Calculated properties

| Formula | System | Theory | Remark | Result |
|---|---|---|---|---|
| α-cristobalite SiO2(101) surface with 4.9 single silanol groups per nm² | cell's unreacted O-H bonds (5, held in place) around the step Hf-O-H* + SiH3(NiPr2) → Hf-O-SiH3* + HNiPr2 (earlier: HfCl4 binds at O-H and loses Cl as HCl, then H2O replaces the grafted group's Cl with OH, releasing HCl (three times)), 1.6 nm² cell | PBEsol Born charges | not checked against measurements; rough, from few k-points | combined infrared band strength of their stretches prior to the step, for polarisation normal to the surface 258 km/mol |
| otherwise hydrogen-terminated Si(110) surface | cell's unreacted Si-H bonds (8, held in place) around the step AsH3(g) → AsH2* + H* (at two bonded surface atoms (bare Si and bare Si)), 1.3 nm² cell | PBEsol Born charges | not checked against measurements; rough, from few k-points | combined infrared band strength of their stretches prior to the step, for polarisation normal to the surface 58 km/mol |
| hydroxyl-covered (0001) face of alpha-Al2O3 with 15.3 bridged OH groups/nm² | cell's unreacted O-H bonds (16, held in place) around the step O-H* + SiMe3Cl → O-SiMe3* + HCl, 1.4 nm² cell | PBEsol Born charges | not checked against measurements; the product may have lower forms; rough, from few k-points | post-reaction IR intensity summed over their stretching modes, with the field perpendicular to the surface 86 km/mol |
| otherwise H-covered 3C-SiC(001)-2×1 | cell's unreacted Si-H bonds (13, held in place) around the step C2H2(g) → C2H2* (at the two atoms of one dimer (bare Si and bare Si)), 1.5 nm² cell | PBEsol Born charges | not checked against measurements; rough, from few k-points | combined infrared band strength of their stretches prior to the step, for polarisation normal to the surface 125 km/mol |
| β-Si3N4(0001) with 6.0 NH2 and 6.0 NH per nm² | cell's unreacted N-H bonds (19, held in place) around the step N-H* + Si(nPr)Cl3 → N-Si(nPr)Cl2* + HCl, 1.5 nm² cell | PBEsol Born charges | not checked against measurements; the product may have lower forms; rough, from few k-points | post-reaction IR intensity summed over their stretching modes, with the field perpendicular to the surface 163 km/mol |
| otherwise H-covered Ge(110) | cell's unreacted Ge-H bonds (9, held in place) around the step SiH4(g) → SiH3* + H* (at two bonded surface atoms (bare Ge and bare Ge)), 1.4 nm² cell | PBEsol Born charges | not checked against measurements; the product may have lower forms; rough, from few k-points | post-reaction IR intensity summed over their stretching modes, with the field perpendicular to the surface 115 km/mol |